First-principles data

alpha-Al2O3 [R-3c], interstitial Mg, charge +2 by hybrid DFT (HSE06) → shortest Mg–O distance around Mg (×6) 1.94 Å, Mg–O stretching force constant for the 6 nearest O neighbors 6.5 eV/Å², shortest Mg–Al distance around Mg (×2) 2.28 Å, Mg–Al stretching force constant for the 2 nearest Al neighbors 10.8 eV/Å²
ZnInGaO4 [R3m], Mg on In's site, ordered model, charge +1 by hybrid DFT (HSE06) → separation between magnesium and its 6th closest neighboring oxygen atom 2.20 Å, Mg–O stretching force constant for the 6th nearest O atom -0.1 eV/Å²